First-principles data

LAK on r2SCAN geometries run on underdense amorphous InGaZnO4 of density 5.24 g/cm³, O atom (bonded to 2 In and 1 Zn; 1.82 Å from the defect) at interstitial H (charge -1; as a hydroxyl; nearest metals Zn at 2.5 Å, In at 2.7 Å, In at 2.9 Å, Zn at 3.0 Å and In at 3.4 Å) (remark: such values missed their lab check; a learned potential made the glass; the structure isn't a minimum in HSE06; it may ionize in a larger cell; metals trap two of the electrons, and in HSE06 such forms are almost never as stable as charge +1) finished: ¹⁷O quadrupole coupling constant (C_Q) = 3.51 MHz